Rb2CuIrCl6 (space group P-3m1) by r2SCAN+rVV10 -> energy above hull 35 meV/atom, cohesive energy 3.50 eV/atom, density 4.36 g/cm³, formation energy with spin-orbit coupling -1.378 eV/atom